formula  space group  system  functional  largest Ni–ligand distance in the first coordination shell [Å]  average transverse strain [%]
Ni<sub>3</sub>Ag<sub>3</sub>Sn<sub>2</sub>  #6  +1.6% uniaxial strain along [100]  PBEsol  3.049  -0.512